DFT results

With HSE06-D3(BJ)//r²SCAN+rVV10 with a ωB97M-V cluster correction, we obtain for the reaction O-WCl4* + BEt3 → O-WEtCl3* + BEt2Cl (ligand swap with a co-reactant; following O-H* + WCl5 → O-WCl4* + HCl; the grafted W is bonded to one O and one OH of the surface) on α-cristobalite SiO2(101) with single silanols (one OH per surface Si) at 4.9 per nm² (1.63 nm² slab cell) (remark: not checked against measurements; the reference surface relaxed to a lower form) a precursor-state adsorption energy before reaction (negative = bound) of -0.66 eV, a reaction energy with both reactants and products at infinite separation of -0.02 eV, a pre-desorption reaction energy, from separated reactants to adsorbed products of -0.28 eV and an E_des of the gaseous product of 0.26 eV.